Computed values

Within r²SCAN+rVV10, Li4Zn7Ge3P10 [C2] is found to have a net magnetization of 0.00 μB per atom. Within r2SCAN meta-GGA, NaCu5S3 [#182] is found to have a net magnetization of 0.00 μB per atom. K2Cd2SnP [Pmma] was studied in r2SCAN meta-GGA, where its net magnetization equals 0.00 μB per atom. Within r2SCAN meta-GGA, Sc4N3S [#194] is found to have a net magnetization of 0.00 μB per atom. Within r2SCAN meta-GGA, barium monoferrite (BaFe2S4) [I4/m] is found to have a net magnetization of 0.00 μB per atom. Er3TlB [#221] was studied in r2SCAN meta-GGA (remark: 4f moments left out), where its net magnetization equals 0.00 μB per atom. ordered PdGa0.5Al0.5 [#123] was studied in r2SCAN meta-GGA, where its net magnetization equals 0.00 μB per atom. Within rev-vdW-DF2, RbCuO [#63] is found to have a net magnetization of 0.00 μB per atom.